crystal & space group & functional & result \\
\hline
orthorhombic Ca3Ga2Si3 & Cmcm & r2SCAN meta-GGA & partial DOS of Ca 3d states at EF per eV and Ca atom 0.42; partial DOS of Ga 4s states at EF per eV and Ga atom 0.052; partial DOS of Ga 4p states at EF per eV and Ga atom 0.33; partial DOS of Si 3p states at EF per eV and Si atom 0.33 \\
orthorhombic LaMgRh & Pnma & r2SCAN meta-GGA & partial DOS of La 5d states at EF per eV and La atom 0.71; partial DOS of La 4f states at EF per eV and La atom 0.082; partial DOS of Rh 4d states at EF per eV and Rh atom 0.22 \\
hexagonal SrPd3In2 & P63/mmc & r2SCAN meta-GGA & partial DOS of Sr 4d states at EF per eV and Sr atom 0.41; partial DOS of Pd 4d states at EF per eV and Pd atom 0.22; partial DOS of In 5s states at EF per eV and In atom 0.080; partial DOS of In 5p states at EF per eV and In atom 0.51 \\
Sr2Ca6Pt & Fm-3m & r2SCAN meta-GGA & partial DOS of Sr 4d states at EF per eV and Sr atom 0.69; partial DOS of Ca 3d states at EF per eV and Ca atom 0.34; partial DOS of Pt 5d states at EF per eV and Pt atom 0.031 \\
orthorhombic Y4IrSe3 & Cmmm & r2SCAN meta-GGA & partial DOS of Y 4d states at EF per eV and Y atom 0.56; partial DOS of Ir 5d states at EF per eV and Ir atom 0.14; partial DOS of Se 4p states at EF per eV and Se atom 0.068 \\
Sr2Pt4GeSb3 & P-4m2 & r2SCAN meta-GGA & partial DOS of Sr 4d states at EF per eV and Sr atom 0.40; partial DOS of Pt 5d states at EF per eV and Pt atom 0.36; partial DOS of Ge 4s states at EF per eV and Ge atom 0.13; partial DOS of Ge 4p states at EF per eV and Ge atom 0.31; partial DOS of Sb 5s states at EF per eV and Sb atom 0.059; partial DOS of Sb 5p states at EF per eV and Sb atom 0.48 \\
Sr2Rh3Ga & R-3m & r2SCAN meta-GGA & partial DOS of Sr 4d states at EF per eV and Sr atom 0.14; partial DOS of Rh 4d states at EF per eV and Rh atom 0.51; partial DOS of Ga 4s states at EF per eV and Ga atom 0.028; partial DOS of Ga 4p states at EF per eV and Ga atom 0.34 \\
orthorhombic Mg2Ag5Ga4 & Immm & r2SCAN meta-GGA & partial DOS of Ag 4d states at EF per eV and Ag atom 0.048; partial DOS of Ga 4s states at EF per eV and Ga atom 0.10; partial DOS of Ga 4p states at EF per eV and Ga atom 0.34 \\
tetragonal Cu3BSe4 & I-42m & r2SCAN meta-GGA & partial DOS of Cu 3d states at EF per eV and Cu atom 0.52; partial DOS of B 2p states at EF per eV and B atom 0.039; partial DOS of Se 4p states at EF per eV and Se atom 0.71 \\
cubic V2CrRu & Fm-3m & r2SCAN meta-GGA & partial DOS of V 3d states at EF per eV and V atom 0.68; partial DOS of Cr 3d states at EF per eV and Cr atom 0.29; partial DOS of Ru 4d states at EF per eV and Ru atom 0.23 \\
monoclinic Fe5CoGe6 & P2/m & r2SCAN meta-GGA & partial DOS of Fe 3d states at EF per eV and Fe atom 0.63; partial DOS of Co 3d states at EF per eV and Co atom 0.70; partial DOS of Ge 4s states at EF per eV and Ge atom 0.027; partial DOS of Ge 4p states at EF per eV and Ge atom 0.21 \\
orthorhombic La2AgIn3 & Pmm2 & r2SCAN meta-GGA & partial DOS of La 5d states at EF per eV and La atom 0.97; partial DOS of La 4f states at EF per eV and La atom 0.077; partial DOS of Ag 4d states at EF per eV and Ag atom 0.049; partial DOS of In 5s states at EF per eV and In atom 0.016; partial DOS of In 5p states at EF per eV and In atom 0.33 \\